Simulation summary

Crystal & Case & Functional & Remark & Result \\
\hline
HCOOH* dissociation into HCO* and OH* on Ir(211) with 1.8 preadsorbed CH₂CHCH₂ per nm² & 1.09 nm² cell & RPBE//rev-vdW-DF2 & - & activation energy from the adsorbed reactant 0.58 eV; ETS − E(separately adsorbed products) 1.32 eV; ΔΔE_TS (covered − clean, each vs. gas phase) 0.15 eV \\
breakdown of CHCCHCCHC already adsorbed on rhodium (100) into CHCCHCCH* and adsorbed C & - & RPBE//rev-vdW-DF2 & the barrier may be too low, as DFT didn't follow the whole path & activation energy from the adsorbed reactant 1.03 eV \\